Computed values

When the tetragonal InGaSb2 (100) [zincblende (110)]/tetragonal NiF2 (110) interface, coincidence cell 4 is calculated with r²SCAN+rVV10 with HSE06 band edges, the valence band offset of InGaSb2 with respect to NiF2 is 3.62 eV and the conduction band offset of InGaSb2 with respect to NiF2 is -2.26 eV.
When the monoclinic GdTaO4 (010)/monoclinic LuTaO4 (010) interface is calculated with r²SCAN+rVV10 with HSE06 band edges (remark: 4f levels left out), the valence band offset of GdTaO4 with respect to LuTaO4 is -0.00407 eV and the conduction band offset of GdTaO4 with respect to LuTaO4 is -0.110 eV.